Calculated properties

Formula  Space group  System  Method  Calculated E_gap [eV]
GeSn4SeTe4  I4mm  -  HSE  0.5
AlKSi  P63/mmc  -  M05-2X  2.5
NbCuZn2  P4/mmm  -  HSE  0.0
BaAu2GeSe4  I222  -  optB88-vdW  0.6
Cu5Si  P-62m  -2% uniaxial strain along [11-20]  mBEEF  0.0
AlGa2N2P  Imm2  -  r²SCAN+D4  0.6
V3MoS5Se3  P3m1  -  PBEsol+SOC  0.0
SnScSbTe4  R3m  +1% uniaxial strain along [0001]  r²SCAN  0.5